Computed values

[LAK on r2SCAN geometries] reduced-density amorphous InGaZnO4 (ρ = 4.75 g cm⁻³), O atom (bonded to 2 In and 2 Zn at 1.95 to 2.20 Å), defect-free, quenched sample 4 (remark: such values missed their lab check; a learned potential made the glass): NQCC C_Q for ¹⁷O = -1.20 MHz
[rev-vdW-DF2//r2SCAN+rVV10] HfCl4 adsorbate on non-crystalline SiO2 with an areal density of 4.1 Si-CH3 groups per nm², coverage 0.69 per nm², reacted: split into HfCl3 (on O) and Cl (on Si), 1 Hf-Cl bond opened (remark: not checked against measurements; one small patch, and a learned potential made the glass; other products may be lower): reaction energy for chemisorption from the gas, with reaction at the surface (negative = exothermic) = -1.32 eV
[rev-vdW-DF2] β-Si3N4(0001) surface terminated with 6.0 NH2 and 6.0 NH per nm², band of the C-H stretch of CH3 bonded to N (the highest in wavenumber of 3 such; one mode per cell) at the reacting site after the step N-H* + SiMe2(NMe2)2 → N-SiMe(NMe2)2* + CH4, 1.5 nm² cell (remark: the product may have lower forms): mean bond distance of the stretching bonds = 1.097 Å
[ωB97X-D3(BJ)] intermediate in the gas-phase oxidative addition of H2 to IrCl(CO)2 to give IrH2Cl(CO)2, singlet, with both the old and the new bonds: entropy change from the isolated reactants at 298 K and 1 bar = -118.7 J/(mol K), Hirshfeld charge of the first reactant fragment = -0.16 e
[HSE06 on r2SCAN geometries] amorphous InZnO_x (In/Zn = 1/3), Zn atom (bonded to 4 O; 3.88 Å from the defect) at an O vacancy (charge +2; the missing O was bonded to 3 In and 1 Zn; nearest metals In at 2.0 Å, In at 2.2 Å, In at 2.6 Å, Zn at 2.8 Å and Zn at 2.9 Å) (remark: such values missed their lab check; a learned potential made the glass; includes a lasting rearrangement of the glass; the sign means little, as η is near 1): ⁶⁷Zn NQCC (C_Q) = 11.1 MHz
[HSE06 on r2SCAN+rVV10 geometries] slab model of the monoclinic HfO2 (010) surface (P21/c, free-standing, 6 cation layers), with 3 H2O taken up on each face per 26 Å² cell (remark: not checked against measurements): energy with respect to the bulk monoclinic (P21/c) phase and isolated H2O at 0 K = -114.6 meV per cation
[r2SCAN on r2SCAN+rVV10 geometries] clean NiAl(110), surface Ni atom (bonded to H, 6 Al and 4 Ni, and to Al of the adsorbate; 0.1 Å above the adsorbate-free surface's top heavy atom; one of 2 alike) beside intact adsorbed AlH3(NMe3), coverage 1.08 per nm²: net Bader charge of the nickel atom in the ground state = -1.53 e, Ni Bader charge (core-hole state, incl. hole charge) = -0.68 e
[HSE06 hybrid DFT] alpha-Al2O3 (R-3c, rhombohedral), interstitial H (H_i), net spin 1 μB at charge 0 and 0 μB at charge -1 (remark: one charge is never the lowest (negative U); such values missed their lab check): Franck–Condon energy EFC in final charge state 0, from the ground-state geometry of initial charge state -1 = 2.46 eV, Huang–Rhys factor S for relaxation in charge state 0 from the geometry of charge state -1 = 42, accepting-mode phonon energy ħΩ for charge state 0, along the 0/-1 configuration coordinate = 53 meV, Franck–Condon energy EFC in final charge state -1, from the ground-state geometry of initial charge state 0 = 2.41 eV, Huang–Rhys factor S for relaxation in charge state -1 from the geometry of charge state 0 = 41, accepting-mode phonon energy ħΩ for charge state -1, along the 0/-1 configuration coordinate = 55 meV
[r2SCAN meta-GGA] hexagonal GaN, Ca-H pair (Ca_Ga–H_i), charge 0, Cs symmetry, local vibrational mode: the 2nd highest of 4, a bend or wag of H across its bond to N: fraction of the mode's kinetic energy localized on the defect's H atom = 0.97, vibration angle of the defect's H atom with respect to the c-axis = 20 °
[RPBE ΔSCF on r2SCAN+rVV10 geometries] clean C54-TiSi2(001), surface Ti atom (bonded to H and 7 Si, and to C and Al of the adsorbate; 0.1 Å above the adsorbate-free surface's top heavy atom) beside intact adsorbed AlMe2Cl, coverage 0.64 per nm² (remark: its lab check passed, but had no case like this; the thin slab distorts; the surface is metastable, as it has a lower form; its calibration, in a metal, may not carry over; at best metastable, as a reacted form is lower): binding energy of the Ti 2p3/2 photoemission line (zero at the Fermi level, calibrated using one measured line) = 454.05 eV
[CCSD(T)//ωB97X-D3(BJ)] MoOCl → MoCl + O (gas phase) (remark: not checked against measurements; some of this molecule's thresholds have a large triples correction): BDE(0 K) = 6.36 eV
[B3LYP-D4/C-PCM] first activated complex in the rupture of the Si-O bond of the SiO2 model cluster Si(OSiH3)2(OH)-OSiH3 by the combined action of HF and H3O⁺ in aqueous medium, 3 further explicit waters, etchant at 1 mol/L, its parts already together, associative path; at this point: Si-F forms and H transfer: Si-O bond distance (bond to the leaving group) = 1.633 Å, imaginary frequency (absolute value) = 167 1/cm, interatomic distance r(Si-F) for the developing bond = 2.077 Å, angle θ between the incipient bond and the bond to the leaving group (LG) = 83 °
[ωB97X-D3(BJ)] gaseous Ta(NMe2)⁺, quartet, cation of: (dimethylamido)tantalum (remark: a ground state's spin is unsure): ZPE correction = 2.231 eV
[ωB97X-D3(BJ)] gaseous Co(CO)(NO)(SMe2)⁺, doublet, cation of: carbonyl(dimethyl sulfide)(nitrosyl)cobalt: ZPE correction = 2.532 eV
[HSE06-D3//r2SCAN+rVV10] acetylacetone (enol) adsorbed on Si0.5Ge0.5(100)-(2×1), with one Cl on each dimer atom, coverage 0.82 per nm², intact (remark: not checked against measurements; one random arrangement of the alloy): adsorption energy E_ads (negative = exothermic) = -0.41 eV
[transition-state theory on r2SCAN+rVV10] clean W(110), reaction HfCpCl3 → C5H4Cl3Hf* + H* (by C-H scission; HfCpCl3 = trichloro(cyclopentadienyl)hafnium), 1.13 nm² cell, gas at 10 Pa (remark: this method missed its lab check on sticking probabilities; a lower path may exist; with estimated vibrations): decadic logarithm of the reverse reaction rate constant, k in s⁻¹, at 250 °C = 1.5, log10 of the reactive sticking probability at 250 °C = 0.0
[RPBE on r2SCAN geometries] substitutional tin on an tantalum site in a-Ta50Si20N30, mean over sites (remark: not checked against measurements; a learned potential made the glass): energy of substitution with Sn and Ta chemical potentials taken from the bulk elements = 2.47 eV
[LC-ωPBE-D3(BJ)/SMD//B3LYP-D4 with no outer waters] the aqueous equilibrium [Mn(H2O)6]²⁺ + NO3⁻ ⇌ [Mn(NO3)(H2O)5]⁺ + H2O, ligand, in any protonation state: nitrate (remark: the same calculation in ωB97M-V/SMD missed its lab check; the method's mean absolute error on like measurements is 8.8 log units): log stability constant (log₁₀ K) at 25 °C = 1.1
[CCSD(T)//ωB97X-D3(BJ)] ionizing collision of an electron with a free SiFBr2 molecule producing SiBr2 + F⁺ + 2e (remark: not checked against measurements): thermochemical threshold Eth(0 K) = 21.96 eV
[LAK] B2 MgAu (Pm-3m), r2SCAN structure: mean Fermi velocity vF = 14.8 ×10⁵ m/s
[r2SCAN on HSE06 geometries] hafnon (HfSiO4), Si antisite on the Hf site (SiHf), charge -1, spin 1/2, about C1 symmetry, nucleus: Hf with 8 O at 2.07 to 2.27 Å, 6.85 Å from the atom with the most spin: net spin within the atom's Voronoi cell = 0.001 electrons
[B2GP-PLYP-D3(BJ)//ωB97X-D3(BJ)] gas-phase dissociative electron attachment e⁻ + SiH3(OSiMe3) → SiH3⁻ + OSiMe3 (remark: not checked against measurements): thermochemical threshold Eth(0 K) = 4.30 eV
[r2SCAN meta-GGA] oxygen vacancy near the Si4O5N2/Si(001) interface, 4.7 Å into the amorphous Si4O5N2 from interface 1, total charge 0, reaction: among the atoms of Si-Si + a free H atom, a step that forms Si-H (remark: one path at one site in one model; a more direct path may be much lower; a doubtful saddle; no saddle lies above both ends; more than one step, with one saddle converged; not checked against measurements): energy of the transition state relative to the neutral site alone and a free H atom = -0.14 eV
[PBEsol ΔSCF on r2SCAN+rVV10 geometries] bare monoclinic ZrO2(-111), Cl atom (in AlCl2; bonded to Al) of reacted AlCl3 (split into AlCl2 (on O and Zr) and Cl (on Zr)), coverage 0.75 per nm² (remark: not checked against measurements; other products may be lower): ΔBE(Cl 2p3/2) vs. Cl bonded to Al in AlCl3(g) = -2.59 eV
[DFT (PBEsol)] Cu (Fm-3m, cubic), randomly distributed B interstitials, 2.9 per 100 lattice sites: ρ = 9.11 g/cm³, volume change relative to the perfect crystal with the same number of lattice sites (uncertainty at least 0.5 percentage points) = 2.9 %
[r2SCAN meta-GGA] InCu4Mg (F-43m, cubic) (remark: not checked against measurements): squared intraband plasma frequency in energy units, ħ²ω_p² = 47.4 eV²
[harmonic transition-state theory on RPBE//rev-vdW-DF2] CC(C)O* → CCO* + C* on Mo(110): log10(k1/s⁻¹), forward step, T = 200 °C = 9.8, log10(k1/s⁻¹), forward step, T = 300 °C = 10.6, log10(k1/s⁻¹), forward step, T = 400 °C = 11.2, 300 °C reverse rate constant per site at unit coverages, log10(k/s⁻¹) = 3.0
[r2SCAN+rVV10] clean Ru(0001), surface Ru atom (bonded to 9 Ru, and to Cl and Hf of the adsorbate; level with the adsorbate-free surface's top heavy atom) beside intact adsorbed HfCl4, coverage 0.99 per nm²: shortest Ru-Ru bond distance = 2.58 Å, d_max(Ru–Ru) = 2.82 Å, bond length between surface Ru and adsorbate Cl = 2.45 Å, bond length between surface Ru and adsorbate Hf = 3.05 Å
[HSE06 (relaxed in HSE06)] N_O defect in a-In-Zn-O (In/Zn = 1/1), at an O site originally bonded to Zn at 1.93 Å, In at 2.11 Å, In at 2.13 Å, In at 2.62 Å (remark: a learned potential made the glass; not checked against measurements, and a related check on crystals missed; one site in one model): effective U of the defect = 0.00 eV
[DFT (PBEsol)] interfacial oxygen interstitial in coincidence-matched Al3Sc(111)/Ti(0001), one solute atom per 0.87 nm², matched at 1:4 surface cells, rotated by 0°, Ti strained by -1.6% and -1.6% (remark: the same calculation in r2SCAN missed its lab check; an idealized interface, with no sites tried inside the Ti; the conductor would break within itself first): ΔW_sep per solute atom (Rice-Wang), solute on the Ti fracture surface, negative for embrittlement = -1.48 eV
[B2GP-PLYP-D3(BJ)//ωB97X-D3(BJ)] gas-phase dissociative ionization e⁻ + Ir(acac)2 → Ir(acac)⁺ + acac + 2 e⁻, acac: acetylacetonato (remark: not checked against measurements): thermochemical threshold Eth(0 K) = 12.08 eV
[r2SCAN on r2SCAN+rVV10 geometries] bare Rh(111), N atom (bonded to H and 2 C, and to Rh of the surface) of intact adsorbed HNMe2, coverage 1.01 per nm²: net Bader charge of the nitrogen atom in the ground state = -1.12 e, N Bader charge (core-hole state, incl. hole charge) = -1.19 e, Bader electron gain ΔN of the adsorbate in response to core ionization (overestimates the transferred charge) = 0.46